First-principles data

At the HISS level, an O vacancy near the a-Al2O3/monolayer-MoS2 interface (at a depth of 1.5 Å in amorphous Al2O3 from interface 1) (remark: one site in one model; shallow levels aren't counted; includes a wider rearrangement of the stack; a lower structure may be missing) shows an equilibrium defect charge for any Fermi-level position within the band gap of monolayer MoS2 of 2 e. According to HISS, an interstitial H defect in the near-interface region of an amorphous HfO2/monolayer MoS2 stack (d = 0.5 Å from interface 2 into a-HfO2, bonding: 1 O (q = +1), 1 S (q = -1)) (remark: one site in one model; shallow levels aren't counted) has an equilibrium defect charge for any Fermi-level position within the band gap of monolayer MoS2 of 1 e.